DFT results

LaErCu2Si2 (P-3m1)
functional: DFT-r2SCAN
net moment: 0.5 μB/atom

tetragonal MgC₂ (P4₂/mnm), +1.6% equibiaxial strain in (001)
functional: DFT-HSE06
onset of strong absorption (10 per μm): 5.794 eV
reflectance at 589 nm: 11.31 %
refractive index at 589 nm: 2.014
extinction coefficient at 589 nm: 0.000
refractive index at 193 nm: 2.809
extinction coefficient at 193 nm: 1.213

cubic Ba₂ReNiO₆ (Fm3̄m)
functional: PBEsol+DMFT
largest lasting moment of a d shell in the paramagnet: 1.883 μB
largest instantaneous moment of a d shell: 1.925 μB

Ti5C3P2 (R-3m)
functional: r²SCAN+SOC
energy of formation: -1.1 eV/atom